amorphous ternary oxide containing indium and gallium in a mole ratio of 2 to 1, In atom (with a share of the trapped electrons; neighbours O at 2.10, 2.15, 2.24 and 2.41 Å; nearest metal In at 2.81 Å; 2.6 Å from the defect) at interstitial H (charge -1; as a hydroxyl; nearest metals Ga at 2.4 Å, In at 2.5 Å, In at 2.6 Å, In at 2.6 Å and In at 2.9 Å) / r²SCAN (remark: a learned potential made the glass; it may ionize in a larger cell; metals trap two of the electrons, and in HSE06 such forms are almost never as stable as charge +1) / gain of s electrons in the atom's sphere (relative to the same atom without the defect) 0.14
amorphous multicomponent oxide with In, Ga and Zn cations in a mole ratio of 1:1:2, In atom (with a share of the trapped electrons; neighbours O at 2.12, 2.18 and 2.50 Å; nearest metal Zn at 2.68 Å; 3.03 Å from the defect) at an O vacancy holding one H (charge -1; as H on metal; the missing O was bonded to 2 In and 2 Zn; nearest metals Zn at 1.9 Å, In at 2.1 Å, Zn at 2.7 Å, In at 3.0 Å and Ga at 3.2 Å) / r²SCAN (remark: a learned potential made the glass; metals trap two of the electrons, and in HSE06 such forms are almost never as stable as charge +1) / gain of s electrons in the atom's sphere (relative to the same atom without the defect) 0.32
amorphous ternary oxide containing indium and gallium in a mole ratio of 1 to 2, In atom (with a share of the trapped electrons; neighbours O at 2.09, 2.13, 2.15, 2.59 and 2.64 Å; nearest metal Ga at 2.57 Å; 3.07 Å from the defect) at an O vacancy holding one H (charge -1; as H on metal; the missing O was bonded to 1 In and 3 Ga; nearest metals Ga at 1.4 Å, Ga at 2.0 Å, Ga at 2.3 Å, In at 3.1 Å and Ga at 3.3 Å) / r²SCAN (remark: a learned potential made the glass; metals trap two of the electrons, and in HSE06 such forms are almost never as stable as charge +1) / gain of s electrons in the atom's sphere (relative to the same atom without the defect) 0.13